Calculated properties

According to r²SCAN+rVV10, Cs$_2$NaInBr$_4$ in No. 10 has an electron density-of-states effective mass of 0.67 m₀, a CB effective density of states at 300 K of 1.4e+19 per cm³, an energy separation to the next conduction band of 0.87 eV, an effective mass of a hole (m*$_h$) of 1.6 m₀, a DOS effective mass m*$_{DOS}$ (holes) of 1.6 m₀ and a N$_v$ at 300 K of 5e+19 per cm³.
At the r²SCAN level, LaCuAl$_4$ in No. 63 shows a nearest-neighbour bond length d(Cu–Al) of 2.39 angstrom, a smallest aluminum–aluminum separation d$_{min}$ of 2.61 angstrom and a nearest-neighbour bond length d(La–Al) of 3.04 angstrom.
According to r²SCAN, Ca$_6$TaO$_8$ in No. 225 has an interband imaginary permittivity ε″ at 0.5 eV of 0.43, an interband imaginary permittivity ε″ at 0.75 eV of 0.45, an interband imaginary permittivity ε″ at 1 eV of 0.68, an interband imaginary permittivity ε″ at 1.25 eV of 0.74, an interband imaginary permittivity ε″ at 1.5 eV of 1.1 and an interband imaginary permittivity ε″ at 2 eV of 0.01.
According to r²SCAN, MgNi3Al9 in C2/m has an EFG V$_{zz}$ (Mg) of -0.24 ×10²¹ V/m², a (V$_{xx}$ − V$_{yy}$)/V$_{zz}$ at the Mg site of 0.73, a size of the Mg NMR quadrupolar coupling C$_Q$ of 1.15 MHz and a highest nuclear quadrupole resonance frequency of magnesium of 0.317 MHz.
According to r²SCAN, La$_2$CuGa$_3$Al$_4$ in No. 115 has a size of the Cu NMR quadrupolar coupling C$_Q$ of 22.0 MHz and a highest nuclear quadrupole resonance frequency of copper of 11.0 MHz.
According to r²SCAN, alpha-V$_5$As$_3$ has a largest local spin moment inside an integration sphere of 1.11 μB, a mean spin splitting ⟨ΔE$_s$⟩ of the filled bands (topmost 1 eV) of 0.018 eV, an avg. spin splitting (CBM to CBM + 1 eV) of 0.021 eV, a max. current spin polarization P$_{max}$ of 0.0 % and a ΔE (lowest non-altermagnetic order minus lowest altermagnetic order) of 15 meV per magnetic atom.
According to r²SCAN, Ca3AgAl8 in R3m has an unscreened free-carrier plasma energy ħω_p of 5.15 eV, a smallest eigenvalue of the unscreened plasma frequency tensor of 4.57 eV, a lowest-energy plasmon of 13.39 eV, a Q$_{LSP}$ (−ε′/ε″) at 633 nm of 0.53, a fraction of incident sunlight absorbed by an opaque specimen of 30 % and a luminous transmittance of a 10 nm thick film of 21 %.
According to r²SCAN+rVV10, Ba$_2$ZnBiP in No. 11 has a number of electrons in occupied 5p states per Ba atom of 6.0, a barycentre of the filled part of the Ba 5p band referenced to the valence band edge E$_v$ of -13.56 eV, a number of electrons in occupied 3d states per Zn atom of 10, a barycentre of the filled part of the Zn 3d band referenced to the valence band edge E$_v$ of -7.32 eV, a number of electrons in occupied 6s states per Bi atom of 1.9 and a barycentre of the filled part of the Bi 6s band referenced to the valence band edge E$_v$ of -10.48 eV.